Relaxed structures from a DFT study of octafluorocyclobutane adsorbed on fluorinated bixbyite Y2O3(111), with 3.1 bridging F per nm²

They can include metastable forms and reference structures, such as a clean host or a free molecule. Learned potentials proposed many of the starting structures, and made any amorphous part.

A slab (C4F20O66Y48), relaxed in r2SCAN+rVV10 with the first 43 atoms held:
138
Lattice="14.9658 0 0 -7.4829 12.9608 0 0 0 30" pbc="T T F"
F 4.047 0.017 5.001
F 12.923 3.493 5
F 5.474 9.456 5.006
F 0.049 6.609 5.212
F -1.782 9.61 5.212
F 1.732 9.696 5.212
O 3.622 6.319 5.573
O -3.82 6.661 5.574
O 0.197 12.935 5.573
O 10.936 0.109 5.799
O 9.258 3.16 5.781
O 2.113 3.43 5.799
O 5.593 3.358 5.781
O 7.597 6.435 5.781
O 9.4 9.412 5.8
Y -1.974 5.538 6.064
Y 3.67 8.479 6.064
Y -1.698 11.896 6.064
Y 3.773 2.04 6.223
Y 7.346 2.067 6.154
Y 11.31 2.242 6.223
Y 9.499 5.325 6.154
Y 5.602 5.561 6.154
Y 7.366 8.671 6.223
Y 0 8.637 6.348
Y 1.764 5.469 6.401
Y -3.626 8.694 6.401
Y 1.86 11.75 6.401
Y 0.272 2.369 6.498
Y -5.563 11.536 6.499
Y 5.291 12.004 6.497
O 1.866 0.789 6.745
O 13.347 1.215 6.743
O 7.237 10.947 6.746
O 5.519 0.789 7.097
O 11.52 4.381 7.097
O -0.263 4.499 7.071
O 5.409 7.783 7.095
O 3.713 10.479 7.072
O -3.451 10.934 7.072
O -1.658 7.551 7.281
O 1.77 7.746 7.28
O -0.112 10.617 7.281
O 7.58 2.316 8.297
O 5.7 5.231 8.296
O 9.164 5.401 8.296
O 11.044 1.949 8.459
O 3.652 2.417 8.46
O 7.753 8.585 8.458
O 2.034 5.145 8.616
O -4.043 8.622 8.616
O 2.007 12.147 8.615
O 0.251 2.144 8.721
O -5.748 11.667 8.722
O 5.498 12.102 8.72
Y 2.118 0.931 9.1
Y 13.099 1.364 9.098
Y 7.232 10.657 9.099
Y 5.638 1.328 9.189
Y 10.992 4.212 9.187
Y 5.817 7.41 9.186
Y 0.003 4.322 9.304
Y 7.481 4.316 9.345
Y -3.741 10.79 9.305
Y 3.736 10.801 9.303
Y 9.15 1.229 9.448
Y 3.974 4.416 9.448
Y 9.322 7.305 9.445
Y 1.871 7.266 9.505
Y -2.126 7.702 9.507
Y 0.255 10.945 9.505
O -0.254 6.494 9.878
O 1.985 9.492 9.874
O -1.728 9.931 9.873
O 4.029 0.004 9.999
O 12.943 3.483 9.997
O 5.476 9.464 9.996
O 7.219 0.059 10.168
O 11.301 6.215 10.164
O 3.928 6.674 10.164
O 5.792 3.217 10.371
O 9.278 3.404 10.37
O 7.373 6.329 10.369
O 13.196 0.882 11.33
O 1.651 1.092 11.332
O 7.604 10.982 11.331
O 9.571 0.863 11.531
O 0.276 4.161 11.54
O 3.446 4.237 11.533
O 9.429 7.853 11.526
O -4.015 10.632 11.546
O 3.742 11.118 11.539
O 1.628 7.407 11.835
O -1.887 7.849 11.84
O 0.258 10.662 11.845
Y -0.279 6.281 12.107
Y 2.188 9.574 12.102
Y -1.897 10.064 12.097
Y -1.755 3.168 12.204
Y 5.619 9.855 12.202
Y -3.862 12.894 12.206
Y -7.482 12.958 12.259
Y 3.655 6.376 12.398
Y -3.791 6.601 12.401
Y 0.134 12.934 12.405
Y 9.369 3.071 12.519
Y 5.46 3.304 12.521
Y 7.616 6.573 12.519
Y 11.306 0.161 12.554
Y 1.969 3.089 12.556
Y 9.172 9.7 12.558
O -2.114 5.21 12.807
O 4.033 8.519 12.799
O -1.912 12.189 12.8
O 7.371 2.197 12.887
O 9.371 5.279 12.882
O 5.702 5.471 12.885
O 3.808 1.958 13.065
O 11.363 2.32 13.061
O 7.273 8.676 13.061
F -0.052 2.033 13.403
F 5.748 11.897 13.403
F -5.695 11.984 13.404
F 2.064 5.139 13.645
F -4.123 8.557 13.673
F 2.011 12.202 13.652
F -0.157 7.282 14.604
F 1.573 9.315 14.691
F -1.542 9.567 14.671
C -0.111 7.965 15.763
F 0.139 11.27 15.848
C 1.072 8.986 15.907
C -1.124 9.157 15.893
C 0.048 10.071 16.403
F 2.051 8.655 16.726
F -2.157 8.983 16.693
F -0.183 7.125 16.789
F 0.049 10.161 17.738

A slab (C4F20O66Y48), relaxed in r2SCAN+rVV10 with the first 43 atoms held:
138
Lattice="14.9658 0 0 -7.4829 12.9608 0 0 0 30" pbc="T T F"
F 4.047 0.017 5.001
F 12.923 3.493 5
F 5.474 9.456 5.006
F 0.049 6.609 5.212
F -1.782 9.61 5.212
F 1.732 9.696 5.212
O 3.622 6.319 5.573
O -3.82 6.661 5.574
O 0.197 12.935 5.573
O 10.936 0.109 5.799
O 9.258 3.16 5.781
O 2.113 3.43 5.799
O 5.593 3.358 5.781
O 7.597 6.435 5.781
O 9.4 9.412 5.8
Y -1.974 5.538 6.064
Y 3.67 8.479 6.064
Y -1.698 11.896 6.064
Y 3.773 2.04 6.223
Y 7.346 2.067 6.154
Y 11.31 2.242 6.223
Y 9.499 5.325 6.154
Y 5.602 5.561 6.154
Y 7.366 8.671 6.223
Y 0 8.637 6.348
Y 1.764 5.469 6.401
Y -3.626 8.694 6.401
Y 1.86 11.75 6.401
Y 0.272 2.369 6.498
Y -5.563 11.536 6.499
Y 5.291 12.004 6.497
O 1.866 0.789 6.745
O 13.347 1.215 6.743
O 7.237 10.947 6.746
O 5.519 0.789 7.097
O 11.52 4.381 7.097
O -0.263 4.499 7.071
O 5.409 7.783 7.095
O 3.713 10.479 7.072
O -3.451 10.934 7.072
O -1.658 7.551 7.281
O 1.77 7.746 7.28
O -0.112 10.617 7.281
O 7.582 2.313 8.3
O 5.696 5.23 8.299
O 9.163 5.398 8.298
O 11.04 1.946 8.461
O 3.651 2.421 8.461
O 7.756 8.581 8.457
O 2.035 5.152 8.619
O -4.042 8.617 8.616
O 2.005 12.148 8.615
O 0.25 2.145 8.718
O -5.749 11.667 8.719
O 5.502 12.102 8.717
Y 2.117 0.931 9.095
Y 13.098 1.364 9.094
Y 7.234 10.655 9.096
Y 5.635 1.33 9.19
Y 10.989 4.209 9.188
Y 5.821 7.407 9.186
Y 0.003 4.324 9.3
Y 7.48 4.314 9.348
Y -3.743 10.787 9.302
Y 3.74 10.797 9.295
Y 9.148 1.225 9.459
Y 3.97 4.421 9.458
Y 1.871 7.282 9.515
Y 9.325 7.302 9.451
Y -2.122 7.696 9.51
Y 0.247 10.944 9.503
O -0.245 6.493 9.887
O 1.985 9.508 9.885
O -1.736 9.921 9.869
O 4.026 0.005 9.994
O 12.939 3.481 9.993
O 5.482 9.458 9.989
O 7.215 0.059 10.172
O 11.305 6.211 10.17
O 3.925 6.684 10.174
O 5.79 3.218 10.377
O 9.276 3.397 10.376
O 7.375 6.326 10.372
O 13.192 0.879 11.325
O 1.649 1.095 11.326
O 7.607 10.979 11.327
O 0.272 4.146 11.525
O 3.443 4.25 11.548
O 9.436 7.847 11.534
O -4.023 10.636 11.539
O 3.777 11.126 11.508
O 9.56 0.851 11.554
O 1.621 7.448 11.848
O 0.23 10.658 11.831
O -1.87 7.84 11.851
Y -0.253 6.267 12.114
Y 2.193 9.635 12.119
Y -1.911 10.051 12.096
Y -1.758 3.165 12.201
Y 5.625 9.853 12.196
Y -3.874 12.896 12.197
Y 7.482 12.957 12.252
Y 3.642 6.401 12.405
Y -3.778 6.596 12.409
Y 0.128 12.917 12.406
Y 11.32 0.149 12.542
Y 9.365 3.064 12.527
Y 5.456 3.309 12.527
Y 7.619 6.568 12.523
Y 1.96 3.09 12.551
Y 9.175 9.699 12.558
O -2.1 5.207 12.809
O 4.021 8.544 12.808
O -1.926 12.193 12.792
O 7.366 2.188 12.9
O 9.376 5.273 12.886
O 5.695 5.48 12.889
O 3.801 1.96 13.065
O 11.362 2.309 13.06
O 7.277 8.672 13.058
F -0.055 2.03 13.397
F 5.753 11.896 13.399
F -5.708 11.989 13.396
F 1.969 5.176 13.592
F 2.06 11.995 13.55
F -4.088 8.579 13.654
F -1.619 10.055 14.748
F -3.494 11.179 15.032
F -0.241 12.348 15.118
C -2.266 10.987 15.496
F 5.369 0.451 15.566
C -1.427 12.294 15.751
C -2.204 10.644 17.029
F -1.634 9.472 17.311
C -1.283 11.894 17.27
F -3.393 10.738 17.629
F -0.034 11.565 17.611
F -1.774 12.79 18.124

A slab (C4F20O66Y48), relaxed in r2SCAN+rVV10 with the first 43 atoms held:
138
Lattice="14.9658 0 0 -7.4829 12.9608 0 0 0 30" pbc="T T F"
F 4.047 0.017 5.001
F 12.923 3.493 5
F 5.474 9.456 5.006
F 0.049 6.609 5.212
F -1.782 9.61 5.212
F 1.732 9.696 5.212
O 3.622 6.319 5.573
O -3.82 6.661 5.574
O 0.197 12.935 5.573
O 10.936 0.109 5.799
O 9.258 3.16 5.781
O 2.113 3.43 5.799
O 5.593 3.358 5.781
O 7.597 6.435 5.781
O 9.4 9.412 5.8
Y -1.974 5.538 6.064
Y 3.67 8.479 6.064
Y -1.698 11.896 6.064
Y 3.773 2.04 6.223
Y 7.346 2.067 6.154
Y 11.31 2.242 6.223
Y 9.499 5.325 6.154
Y 5.602 5.561 6.154
Y 7.366 8.671 6.223
Y 0 8.637 6.348
Y 1.764 5.469 6.401
Y -3.626 8.694 6.401
Y 1.86 11.75 6.401
Y 0.272 2.369 6.498
Y -5.563 11.536 6.499
Y 5.291 12.004 6.497
O 1.866 0.789 6.745
O 13.347 1.215 6.743
O 7.237 10.947 6.746
O 5.519 0.789 7.097
O 11.52 4.381 7.097
O -0.263 4.499 7.071
O 5.409 7.783 7.095
O 3.713 10.479 7.072
O -3.451 10.934 7.072
O -1.658 7.551 7.281
O 1.77 7.746 7.28
O -0.112 10.617 7.281
O 7.58 2.32 8.296
O 5.7 5.234 8.297
O 9.165 5.405 8.297
O 11.044 1.95 8.458
O 3.651 2.418 8.459
O 7.752 8.586 8.459
O 2.034 5.144 8.614
O -4.042 8.623 8.616
O 2.007 12.147 8.616
O 0.251 2.143 8.72
O -5.748 11.667 8.722
O 5.497 12.101 8.721
Y 2.118 0.93 9.099
Y 13.098 1.364 9.098
Y 7.232 10.658 9.1
Y 5.637 1.331 9.188
Y 10.993 4.214 9.187
Y 5.816 7.411 9.188
Y 0.004 4.32 9.303
Y 7.482 4.319 9.345
Y -3.738 10.792 9.305
Y 3.734 10.802 9.304
Y 9.15 1.231 9.445
Y 3.974 4.417 9.448
Y 9.322 7.308 9.448
Y 1.87 7.263 9.504
Y -2.124 7.703 9.506
Y 0.252 10.947 9.507
O -0.253 6.491 9.874
O 1.983 9.488 9.872
O -1.729 9.929 9.879
O 4.03 0.006 9.998
O 12.943 3.482 9.995
O 5.474 9.466 9.998
O 7.217 0.062 10.165
O 11.301 6.217 10.165
O 3.926 6.675 10.168
O 5.793 3.22 10.37
O 9.278 3.406 10.369
O 7.374 6.332 10.371
O 13.194 0.88 11.33
O 1.651 1.088 11.331
O 7.605 10.98 11.332
O 9.571 0.865 11.526
O 0.276 4.156 11.538
O 3.446 4.237 11.531
O 9.431 7.854 11.533
O -4.015 10.637 11.541
O 3.734 11.117 11.545
O 1.623 7.402 11.844
O -1.88 7.843 11.836
O 0.26 10.667 11.841
Y -0.283 6.273 12.102
Y 2.184 9.567 12.096
Y -1.901 10.057 12.107
Y -1.755 3.162 12.202
Y 5.616 9.855 12.205
Y -3.86 12.892 12.205
Y 7.482 12.957 12.259
Y 3.653 6.373 12.405
Y -3.786 6.603 12.399
Y 0.131 12.939 12.401
Y 9.369 3.074 12.519
Y 5.46 3.308 12.52
Y 7.616 6.576 12.521
Y 11.3 0.163 12.558
Y 1.971 3.084 12.553
Y 9.175 9.707 12.556
O -2.12 5.204 12.798
O 4.031 8.518 12.8
O -1.911 12.182 12.808
O 7.371 2.202 12.882
O 9.372 5.283 12.885
O 5.702 5.474 12.887
O 3.812 1.956 13.061
O 11.362 2.32 13.061
O 7.276 8.68 13.065
F -0.052 2.03 13.403
F 5.745 11.896 13.403
F -5.695 11.985 13.404
F -4.063 8.598 13.646
F 2.078 5.114 13.651
F 1.991 12.251 13.674
F -1.099 9.465 14.613
F -0.205 6.949 14.684
F 1.572 9.52 14.67
F 2.209 7.205 15.833
C -0.526 9.077 15.767
C -0.234 7.541 15.902
C 1.012 9.356 15.893
C 1.22 7.882 16.394
F -1.008 6.855 16.721
F 1.382 10.333 16.697
F -1.214 9.555 16.799
F 1.302 7.829 17.729

A slab (C4F20O66Y48), relaxed in r2SCAN+rVV10 with the first 43 atoms held:
138
Lattice="14.9658 0 0 -7.4829 12.9608 0 0 0 30" pbc="T T F"
F 4.047 0.017 5.001
F 12.923 3.493 5
F 5.474 9.456 5.006
F 0.049 6.609 5.212
F -1.782 9.61 5.212
F 1.732 9.696 5.212
O 3.622 6.319 5.573
O -3.82 6.661 5.574
O 0.197 12.935 5.573
O 10.936 0.109 5.799
O 9.258 3.16 5.781
O 2.113 3.43 5.799
O 5.593 3.358 5.781
O 7.597 6.435 5.781
O 9.4 9.412 5.8
Y -1.974 5.538 6.064
Y 3.67 8.479 6.064
Y -1.698 11.896 6.064
Y 3.773 2.04 6.223
Y 7.346 2.067 6.154
Y 11.31 2.242 6.223
Y 9.499 5.325 6.154
Y 5.602 5.561 6.154
Y 7.366 8.671 6.223
Y 0 8.637 6.348
Y 1.764 5.469 6.401
Y -3.626 8.694 6.401
Y 1.86 11.75 6.401
Y 0.272 2.369 6.498
Y -5.563 11.536 6.499
Y 5.291 12.004 6.497
O 1.866 0.789 6.745
O 13.347 1.215 6.743
O 7.237 10.947 6.746
O 5.519 0.789 7.097
O 11.52 4.381 7.097
O -0.263 4.499 7.071
O 5.409 7.783 7.095
O 3.713 10.479 7.072
O -3.451 10.934 7.072
O -1.658 7.551 7.281
O 1.77 7.746 7.28
O -0.112 10.617 7.281
O 7.582 2.317 8.3
O 5.701 5.233 8.3
O 9.167 5.409 8.301
O 11.037 1.947 8.459
O 3.653 2.425 8.46
O 7.759 8.583 8.462
O 2.04 5.149 8.616
O -4.039 8.617 8.618
O 2 12.146 8.618
O 0.249 2.141 8.716
O -5.751 11.67 8.719
O 5.5 12.101 8.718
Y 2.119 0.933 9.095
Y 13.095 1.365 9.092
Y 7.234 10.657 9.098
Y 5.636 1.335 9.187
Y 10.99 4.21 9.187
Y 5.825 7.41 9.187
Y 0.006 4.319 9.297
Y 7.484 4.319 9.347
Y -3.742 10.792 9.3
Y 3.734 10.8 9.298
Y 9.146 1.224 9.457
Y 3.974 4.422 9.459
Y 1.876 7.277 9.508
Y 9.331 7.307 9.464
Y -2.11 7.694 9.509
Y 0.236 10.938 9.513
O -0.234 6.484 9.878
O 1.98 9.505 9.881
O -1.747 9.919 9.887
O 4.031 0.012 9.99
O 12.939 3.482 9.991
O 5.479 9.461 9.993
O 7.21 0.056 10.172
O 11.31 6.212 10.173
O 3.932 6.683 10.173
O 5.792 3.224 10.376
O 9.277 3.4 10.375
O 7.383 6.332 10.377
O 13.183 0.88 11.321
O 1.649 1.102 11.322
O 7.609 10.979 11.332
O 9.556 0.853 11.547
O 0.274 4.132 11.518
O -4.043 10.659 11.522
O 3.758 11.124 11.519
O 3.445 4.252 11.55
O 9.451 7.849 11.56
O 1.631 7.439 11.837
O -1.837 7.818 11.829
O 0.219 10.64 11.844
Y -0.234 6.252 12.11
Y 2.181 9.618 12.111
Y -1.955 10.028 12.121
Y 14.958 0.004 12.241
Y -1.759 3.161 12.199
Y 5.621 9.854 12.2
Y -3.856 12.903 12.195
Y 3.648 6.401 12.402
Y -3.75 6.597 12.4
Y 0.114 12.91 12.402
Y 11.305 0.151 12.548
Y 1.962 3.085 12.55
Y 9.363 3.066 12.525
Y 5.46 3.314 12.526
Y 7.628 6.571 12.527
Y 9.18 9.713 12.565
O -2.087 5.202 12.813
O 4.02 8.543 12.813
O -1.926 12.164 12.804
O 7.363 2.188 12.891
O 9.39 5.279 12.89
O 5.701 5.484 12.891
O 3.808 1.964 13.064
O 11.358 2.31 13.058
O 7.279 8.675 13.058
F -0.057 2.026 13.398
F 5.744 11.9 13.391
F -5.704 12.023 13.374
F -3.896 8.692 13.544
F 1.945 5.185 13.578
F 2.015 12.06 13.583
F -5.705 10.063 15.284
F -3.854 12.011 15.328
F 7.704 11.584 15.591
F 2.081 0.529 15.815
C -6.067 11.159 15.99
C -4.943 12.261 16.058
C -5.944 10.935 17.542
C -4.755 11.964 17.594
F 9.346 9.693 17.901
F -3.581 11.394 17.877
F 7.941 11.345 18.211
F 2.52 0.052 18.39
